First-principles data

Task: estimate the PBEsol ΔSCF on r2SCAN+rVV10 geometries result for an O atom (bonded to C, and to Al of the surface) of intact adsorbed butanal on Al2O3 (amorphous, 7.2 surface OH per nm²) (adsorption density 0.90 nm⁻²) (remark: not checked against measurements; one small patch, and a learned potential made the glass; the surface is metastable, as it has a lower form; less sure, as electrons probably drifted into a level that the hole pulls down).
Answer: core-level O 1s binding-energy shift (relative to O bonded to C in gaseous butanal) 0.38 eV

Q: What does LAK ΔSCF on r2SCAN geometries give for an O atom (neighbours Ga at 1.88 Å (which has 4 O), Ga at 1.92 Å (5 O), In at 2.11 Å (4 O); 3.41 Å from the defect) at an O vacancy (charge 0; the missing O was bonded to 2 In and 2 Zn; nearest metals In at 1.8 Å, In at 2.2 Å, Zn at 2.5 Å and Zn at 2.6 Å) in amorphous InGaZnO4 of low density (5.24 g/cm³) (remark: not checked against measurements; a learned potential made the glass)?
A: The core-level O 1s binding-energy shift (relative to its element's mean in the defect-free film) is -0.15 eV.

Q: What does r2SCAN ΔSCF on HSE06 geometries give for an O atom (bonded to 3 Al at 1.78 to 1.93 Å; 2.3 Å from the defect's centre; 4.6 Å into the amorphous Al2O3 from the interface) at an O vacancy (charge 0; 5.4 Å into the amorphous Al2O3 from the interface) in a stack of non-crystalline Al2O3 on the (-201) plane of beta-phase Ga2O3 (remark: atoms' shifts narrowly missed their lab check; one small model of the interface; the glass has partly ordered)?
A: The core-level O 1s binding-energy shift (relative to the same atom without the defect) is -0.52 eV.

Q: What does LAK ΔSCF on r2SCAN geometries give for an O atom (neighbours Ga at 1.85 Å (which has 5 O), Ga at 1.85 Å (4 O), Ga at 1.98 Å (5 O)) in amorphous ternary oxide containing indium and gallium in a mole ratio of 1 to 2 (melt-quench model no. 2, without defects) (remark: not checked against measurements; a learned potential made the glass)?
A: The core-level O 1s binding-energy shift (relative to its element's mean in the defect-free film) is 0.26 eV.

Q: What does PBEsol ΔSCF on r2SCAN+rVV10 geometries give for an O atom (bonded to 3 Cu of the surface) of adsorbed atomic O on pristine copper (111) substrate (adsorption density 1.14 nm⁻²) (remark: not checked against measurements)?
A: The core-level O 1s binding-energy shift (relative to O bonded to 2 H in gaseous H2O, after adding the adsorbate-free surface's work function) is -5.94 eV.

Task: estimate the PBEsol ΔSCF on r2SCAN geometries result for an oxygen vacancy defect next to a silver-for-zinc substitution in B4 ZnO (charge -1, atom: O with 3 Zn at 1.93 to 1.94 Å and 1 Ag at 2.36 Å, 2.4 Å from the defect) (remark: such values missed their lab check).
Answer: core-level O 1s binding-energy shift (relative to the perfect crystal) -1.00 eV

Task: estimate the r2SCAN ΔSCF result for an O atom (neighbours In at 2.10 Å (which has 5 O), In at 2.19 Å (5 O), In at 2.20 Å (6 O), In at 2.22 Å (6 O)) in amorphous oxide with a metal composition of In:Ga:Zn = 3:1:2 (melt-quench model no. 1, without defects) (remark: not checked against measurements; a learned potential made the glass).
Answer: core-level O 1s binding-energy shift (relative to its element's mean in the defect-free film) 0.23 eV

Task: estimate the HSE06 ΔSCF on r2SCAN geometries result for an O atom (of a hydroxyl; neighbours Ga at 1.94 Å (which has 4 O), In at 2.23 Å (6 O), In at 2.36 Å (6 O); H at 0.984 Å; 0.98 Å from the defect) at interstitial H (charge -1; as a hydroxyl; nearest metals Ga at 2.6 Å, In at 2.6 Å, Ga at 2.6 Å, In at 2.7 Å and Ga at 3.1 Å) in amorphous oxide with a metal composition of In:Ga:Zn = 2:2:1 (remark: a learned potential made the glass; it may ionize in a larger cell; metals trap two of the electrons, and in HSE06 such forms are almost never as stable as charge +1; without the cell's charged background, about 0.2 eV higher per unit of positive charge).
Answer: core-level O 1s binding-energy shift (relative to its element's mean in the defect-free film) 2.20 eV

Q: What does PBEsol ΔSCF on r2SCAN+rVV10 geometries give for an O atom (in C7H12HfNO2; bonded to H, O and Hf; donating an H bond to O) of the adsorbed product of the step O-Hf(C5H5)(NMe2)2* + H2O2 → O-Hf(C5H5)(NMe2)(OOH)* + HNMe2 (earlier: HfCp(NMe2)3 binds at O-H and loses NMe2 as HNMe2) on α-cristobalite SiO2(101) with 4.9 single silanols per nm² (coverage 0.61 per nm²) (remark: not checked against measurements; the product may have lower forms; less sure, as electrons probably drifted into a level that the hole pulls down)?
A: The core-level O 1s binding-energy shift (relative to O bonded to H and O in gaseous H2O2) is -2.07 eV.

Q: What does LAK ΔSCF on r2SCAN geometries give for an O atom (of a hydroxyl; neighbours Ga at 1.90 Å (which has 4 O), Ga at 1.98 Å (3 O); H at 1.003 Å; 1.0 Å from the defect) at interstitial H (charge -1; as a hydroxyl; nearest metals Ga at 2.5 Å, Ga at 2.7 Å, In at 2.8 Å, In at 3.0 Å and Ga at 3.2 Å) in amorphous oxide with a metal composition of In:Ga:Zn = 2:3:1 (remark: a learned potential made the glass; it may ionize in a larger cell; metals trap two of the electrons, and in HSE06 such forms are almost never as stable as charge +1; without the cell's charged background, about 0.2 eV higher per unit of positive charge)?
A: The core-level O 1s binding-energy shift (relative to its element's mean in the defect-free film) is 0.84 eV.

Task: estimate the RPBE ΔSCF on r2SCAN+rVV10 geometries result for an O atom (bonded to C, and to Ti of the surface; O-C 1.23 Å, O-surface Ti 2.13 Å) of intact adsorbed tricarbonyl(1,3-cyclohexadiene)ruthenium on bare TiN(100) (coverage 0.86 per nm²) (remark: not checked against measurements).
Answer: core-level O 1s binding-energy shift (relative to O bonded to C in gaseous Ru(chd)(CO)3, after adding the adsorbate-free surface's work function) -4.54 eV

Task: estimate the r2SCAN ΔSCF result for an O atom (neighbours Zn at 1.90 Å (which has 3 O), Zn at 1.90 Å (4 O), In at 2.06 Å (6 O); 3.2 Å from the defect) at an O vacancy holding one H (charge -1; as H on metal; the missing O was bonded to 1 In, 1 Ga and 1 Zn; nearest metals In at 1.7 Å, In at 2.0 Å, In at 2.3 Å, Zn at 2.3 Å and Zn at 3.7 Å) in amorphous oxide with a metal composition of In:Ga:Zn = 5:1:6 (remark: not checked against measurements; a learned potential made the glass; the structure isn't a minimum in HSE06; metals trap two of the electrons, and in HSE06 such forms are almost never as stable as charge +1; without the cell's charged background, about 0.2 eV higher per unit of positive charge).
Answer: core-level O 1s binding-energy shift (relative to its element's mean in the defect-free film) -0.36 eV

Task: estimate the LAK ΔSCF on r2SCAN geometries result for an O atom (neighbours Ga at 1.86 Å (which has 4 O), In at 2.07 Å (5 O), In at 2.08 Å (5 O); 3.33 Å from the defect) at an O vacancy holding one H (charge +1; as H on metal; the missing O was bonded to 3 In and 1 Ga; nearest metals In at 2.1 Å, In at 2.4 Å, In at 2.5 Å, Ga at 3.2 Å and Ga at 3.4 Å) in amorphous ternary oxide containing indium and gallium in a mole ratio of 3 to 1 (remark: not checked against measurements; a learned potential made the glass; includes a lasting rearrangement of the glass; without the cell's charged background, about 0.2 eV higher per unit of positive charge).
Answer: core-level O 1s binding-energy shift (relative to its element's mean in the defect-free film) 0.33 eV

Task: estimate the HSE06 ΔSCF on r2SCAN geometries result for an O atom (of a hydroxyl; neighbours In at 2.24 Å (which has 6 O), In at 2.31 Å (5 O), In at 2.33 Å (6 O); H at 0.982 Å; 0.98 Å from the defect) at interstitial H (charge -1; as a hydroxyl; nearest metals In at 2.4 Å, In at 2.6 Å, In at 2.6 Å, Ga at 2.7 Å and In at 3.0 Å) in amorphous oxide with a metal composition of In:Ga:Zn = 5:1:3 (remark: a learned potential made the glass; the structure isn't a minimum in HSE06; it may ionize in a larger cell; metals trap two of the electrons, and in HSE06 such forms are almost never as stable as charge +1; without the cell's charged background, about 0.2 eV higher per unit of positive charge).
Answer: core-level O 1s binding-energy shift (relative to its element's mean in the defect-free film) 1.05 eV

Task: estimate the HSE06 ΔSCF result for an O atom (bonded to 2 Si at 1.59 to 1.65 Å with an angle of 165°; 1.6 Å from the defect's centre; 0.3 Å into the amorphous SiO2 from the interface) at a Si dangling bond (backed by two Si and one O) (charge +1; 1.0 Å into the Si from the interface) in a stack of SiO2 on Si(001) under 1.5% biaxial tension (remark: atoms' shifts narrowly missed their lab check; one small model of the interface).
Answer: core-level O 1s binding-energy shift (relative to the mean line inside the amorphous SiO2 without the defect) -0.11 eV

Q: What does HSE06 ΔSCF on r2SCAN geometries give for an O atom (neighbours Zn at 1.96 Å (which has 4 O), In at 2.05 Å (4 O), In at 2.14 Å (5 O); 2.45 Å from the defect) at an O vacancy (charge +2; the missing O was bonded to 2 In and 1 Ga; nearest metals In at 2.2 Å, Ga at 2.5 Å, In at 2.5 Å, Zn at 3.4 Å and In at 3.9 Å) in amorphous oxide with a metal composition of In:Ga:Zn = 1:1:2 (remark: not checked against measurements; a learned potential made the glass; includes a lasting rearrangement of the glass; without the cell's charged background, about 0.2 eV higher per unit of positive charge)?
A: The core-level O 1s binding-energy shift (relative to its element's mean in the defect-free film) is -0.50 eV.

Task: estimate the PBEsol ΔSCF on r2SCAN geometries result for O on N's site next to O on N's site in wurtzite AlN (space group P63mc) (charge 0, atom: O with 3 Al at 1.82 to 1.86 Å, part of the defect) (remark: such values missed their lab check).
Answer: core-level O 1s binding-energy shift (relative to O on N's site at charge +1) -1.48 eV

Q: What does PBEsol ΔSCF on r2SCAN geometries give for an O atom (bonded to 3 Hf at 2.08 to 2.23 Å; 2.3 Å from the defect's centre; 3.6 Å into the monoclinic HfO2(010) from the electrode's outer plane) at H on O's site (1.8 Å into the monoclinic HfO2(010) from the electrode's outer plane) in a stack of m-phase HfO2(010) film between TiN(001) contacts (remark: atoms' shifts narrowly missed their lab check; one small model of the interface; the stack has a lower, rebuilt form)?
A: The core-level O 1s binding-energy shift (relative to the same atom without the defect) is 0.83 eV, the initial-state part of the O 1s shift (relative to the same atom without the defect) is 1.08 eV and the final-state (screening) part of the O 1s shift (relative to the same atom without the defect) is -0.25 eV.

Task: estimate the RPBE ΔSCF on r2SCAN+rVV10 geometries result for an O atom (bonded to Ta of the surface) of reacted N2O (split into N2 (on Ta) and O (on Ta)) on clean, distorted cubic TaN(100) surface (adsorption density 0.65 nm⁻²) (remark: not checked against measurements; the thin slab distorts; the surface is metastable, as it has a lower form; the slab is probably too thin, so it may be 0.4 eV off; other products may be lower).
Answer: core-level O 1s binding-energy shift (relative to O bonded to N in gaseous N2O, after adding the adsorbate-free surface's work function) -8.47 eV

Task: estimate the PBEsol ΔSCF on r2SCAN+rVV10 geometries result for an O atom (bonded to C, and to Hf of the surface; accepting an H bond from O) of intact adsorbed acetylacetone (enol) on pristine monoclinic HfO2(-111) (adsorption density 0.76 nm⁻²) (remark: not checked against measurements; at best metastable, as a reacted form is lower).
Answer: core-level O 1s binding-energy shift (relative to O bonded to C in gaseous Hacac) -0.60 eV

Task: estimate the r2SCAN ΔSCF result for an O atom (neighbours In at 2.15 Å (which has 5 O), In at 2.15 Å (5 O), In at 2.18 Å (5 O), In at 2.41 Å (5 O)) in amorphous In2O3 (defect-free, quenched sample 2) (remark: not checked against measurements; a learned potential made the glass).
Answer: core-level O 1s binding-energy shift (relative to its element's mean in the defect-free film) 0.04 eV

Q: What does r2SCAN ΔSCF on r2SCAN+rVV10 geometries give for an O atom (bonded to C and Al, and to Rh of the surface) of intact adsorbed AlMe2(OiPr) on pristine rhodium (111) substrate (adsorption density 1.01 nm⁻²) (remark: not checked against measurements; partly dissociated, with a bond stretched by over 18%; at best metastable, as a reacted form is lower)?
A: The core-level O 1s binding-energy shift (relative to O bonded to C and Al in gaseous AlMe2(OiPr), after adding the adsorbate-free surface's work function) is -0.65 eV, the initial-state part of the O 1s shift (relative to O bonded to C and Al in gaseous AlMe2(OiPr), after adding the adsorbate-free surface's work function) is 2.05 eV and the final-state (screening) part of the O 1s shift (relative to O bonded to C and Al in gaseous AlMe2(OiPr), after adding the adsorbate-free surface's work function) is -2.70 eV.

Task: estimate the PBEsol ΔSCF on HSE06 geometries result for an O atom (bonded to 1 H at 1.00 Å, 1 Ga at 1.87 Å and 1 Zn at 1.97 Å; bonded to the added H; 2.5 Å into the amorphous In3GaZn2O8 from the interface) at an O vacancy with added 2 H (charge +4; 0.3 Å into the amorphous In3GaZn2O8 from the interface) in a stack of amorphous Al2O3 film on amorphous In3GaZn2O8 (remark: atoms' shifts narrowly missed their lab check; one small model of the interface; includes a wider rearrangement of the stack; the passivant doesn't stay bonded at the defect; a lower structure may be missing).
Answer: core-level O 1s binding-energy shift (relative to the same atom without the defect) 1.82 eV, initial-state part of the O 1s shift (relative to the same atom without the defect) 0.98 eV and final-state (screening) part of the O 1s shift (relative to the same atom without the defect) 0.84 eV

Q: What does PBEsol ΔSCF on HSE06 geometries give for an O atom (bonded to 2 Si at 1.64 to 1.65 Å and 1 Hf at 2.48 Å; 1.7 Å from the defect's centre; 0.7 Å into the amorphous SiO2 from the interface) at an O vacancy (charge +2; 0.2 Å into the monoclinic HfO2 from the interface) in a stack of monoclinic HfO2(001) slab supported on non-crystalline SiO2 (remark: atoms' shifts narrowly missed their lab check; one small model of the interface; includes a wider rearrangement of the stack; atoms move off their sites; the defect has rebonded away from its first site; not converged with the cell's size; includes this model's interface dipole)?
A: The core-level O 1s binding-energy shift (relative to the mean line inside the monoclinic HfO2 without the defect) is 2.18 eV, the initial-state part of the O 1s shift (relative to the mean line inside the monoclinic HfO2 without the defect) is 1.05 eV and the final-state (screening) part of the O 1s shift (relative to the mean line inside the monoclinic HfO2 without the defect) is 1.13 eV.

Task: estimate the r2SCAN ΔSCF on HSE06 geometries result for an O atom (bonded to 2 Zr at 1.97 to 2.13 Å and 1 Hf at 2.11 Å; 5.7 Å into the amorphous Hf0.5Zr0.5O2 from the interface) in a stack of amorphous Hf0.5Zr0.5O2 film on amorphous SiO2 (remark: atoms' shifts narrowly missed their lab check; one small model of the interface).
Answer: core-level O 1s binding-energy shift (relative to the mean line inside the amorphous Hf0.5Zr0.5O2) 0.36 eV

Task: estimate the LAK ΔSCF on r2SCAN geometries result for the O atom (of those within 4 Å) whose 1s level changes most at an O vacancy (charge 0) in amorphous In-Ga-Zn oxide (In:Ga:Zn = 3:2:1) (remark: not checked against measurements; a learned potential made the glass; some sites may ionize in a larger cell; some sites aren't minima in HSE06).
Answer: core-level O 1s binding-energy shift (relative to its element's mean in the defect-free film, mean over 8 sites) -0.19 eV, core-level O 1s binding-energy shift (relative to its element's mean in the defect-free film, lowest of 8 sites) -1.25 eV, core-level O 1s binding-energy shift (relative to its element's mean in the defect-free film, highest of 8 sites) 0.80 eV and scatter (1σ) of the core-level O 1s binding-energy shift (over 8 sites) 0.62 eV

Q: What does r2SCAN ΔSCF on r2SCAN+rVV10 geometries give for an O atom (bonded to Ru, and to Ti of the surface; one of 2 alike) of intact adsorbed RuO4 on bare C54-TiSi2(001) (coverage 0.64 per nm²) (remark: not checked against measurements; the thin slab distorts; the surface is metastable, as it has a lower form; partly dissociated, with a bond stretched by over 18%; at best metastable, as a reacted form is lower; a bond of the surface opens)?
A: The core-level O 1s binding-energy shift (relative to O bonded to Ru in gaseous RuO4, after adding the adsorbate-free surface's work function) is -6.34 eV, the initial-state part of the O 1s shift (relative to O bonded to Ru in gaseous RuO4, after adding the adsorbate-free surface's work function) is -3.44 eV and the final-state (screening) part of the O 1s shift (relative to O bonded to Ru in gaseous RuO4, after adding the adsorbate-free surface's work function) is -2.90 eV.

Q: What does HSE06 ΔSCF on r2SCAN geometries give for an O atom (of a hydroxyl; neighbours In at 2.12 Å (which has 6 O), Zn at 2.13 Å (5 O), In at 2.31 Å (6 O); H at 0.973 Å; 0.97 Å from the defect) at interstitial H (charge -1; as a hydroxyl; nearest metals In at 2.5 Å, Zn at 2.6 Å, In at 2.7 Å, In at 2.7 Å and In at 3.0 Å) in amorphous oxide with a metal composition of In:Ga:Zn = 4:1:1 (remark: a learned potential made the glass; it may ionize in a larger cell; metals trap two of the electrons, and in HSE06 such forms are almost never as stable as charge +1; without the cell's charged background, about 0.2 eV higher per unit of positive charge)?
A: The core-level O 1s binding-energy shift (relative to its element's mean in the defect-free film) is 0.87 eV.

Q: What does HSE06 ΔSCF give for an O atom (bonded to 3 Ga at 1.81 to 1.94 Å; 1.7 Å into the β-Ga2O3 from the interface) in a stack of non-crystalline SiO2 on the (-201) plane of beta-phase Ga2O3 (remark: atoms' shifts narrowly missed their lab check; one small model of the interface)?
A: The core-level O 1s binding-energy shift (relative to the mean line inside the β-Ga2O3) is -0.30 eV.

Task: estimate the HSE06 ΔSCF on r2SCAN geometries result for an O atom (neighbours Ga at 1.81 Å (which has 3 O), Ga at 1.88 Å (5 O), In at 2.12 Å (5 O); 2.1 Å from the defect) at an O vacancy holding one H (charge -1; as H on metal; the missing O was bonded to 1 In, 2 Ga and 1 Zn; nearest metals Ga at 1.3 Å, In at 1.7 Å, Zn at 2.7 Å, Ga at 3.1 Å and Zn at 3.3 Å) in amorphous oxide with a metal composition of In:Ga:Zn = 2:1:3 (remark: not checked against measurements; a learned potential made the glass; metals trap two of the electrons, and in HSE06 such forms are almost never as stable as charge +1; without the cell's charged background, about 0.2 eV higher per unit of positive charge).
Answer: core-level O 1s binding-energy shift (relative to its element's mean in the defect-free film) -0.15 eV

Q: What does LAK ΔSCF on r2SCAN geometries give for an O atom (bonded to 2 Hf at 2.03 to 2.13 Å and 1 Ti at 2.08 Å; 2.8 Å from the defect's centre; 2.1 Å into the amorphous HfO2 from the electrode's outer plane) at an O vacancy (2.1 Å into the amorphous HfO2 from the electrode's outer plane) in a stack of a-HfO2 and a-SiO2 between two TiN(001) electrodes (+1.7 O/nm²) (remark: atoms' shifts narrowly missed their lab check; one small model of the interface; includes a wider rearrangement of the stack; atoms move off their sites)?
A: The core-level O 1s binding-energy shift (relative to the same atom without the defect) is -0.05 eV.

Q: What does r2SCAN ΔSCF give for an O atom (neighbours In at 2.04 Å (which has 4 O), Zn at 2.13 Å (5 O), Zn at 2.14 Å (5 O), Zn at 2.15 Å (4 O); 2.78 Å from the defect) at an O vacancy holding one H (charge +1; as H on metal; the missing O was bonded to 1 In and 3 Zn; nearest metals In at 1.9 Å, Zn at 2.0 Å, Zn at 2.0 Å, Zn at 2.3 Å and Zn at 3.4 Å) in amorphous ternary oxide containing indium and zinc in a mole ratio of 1 to 3 (remark: not checked against measurements; a learned potential made the glass; includes a lasting rearrangement of the glass; without the cell's charged background, about 0.2 eV higher per unit of positive charge)?
A: The core-level O 1s binding-energy shift (relative to its element's mean in the defect-free film) is 0.14 eV.